Calculated properties

When RbVBP2O8(OH) (P2_1/c) is calculated with r²SCAN+U shifted to the HSE06 gap, the long-wavelength limit of the optical refractive index n_∞ is 1.61, the clamped-ion dielectric permittivity ε(∞) is 2.59, the index of refraction n for 589 nm light is 1.63, the birefringence in the long-wavelength limit is 0.049, the double refraction for 589 nm light is 0.057 and the Abbe's number is 46.

When K2LiBe2F7 (P-42_1m) is calculated with r²SCAN shifted to the HSE06 gap, the long-wavelength limit of the optical refractive index n_∞ is 1.34, the clamped-ion dielectric permittivity ε(∞) is 1.80, the index of refraction n for 589 nm light is 1.35, the birefringence in the long-wavelength limit is 0.002, the double refraction for 589 nm light is 0.002 and the Abbe's number is 130.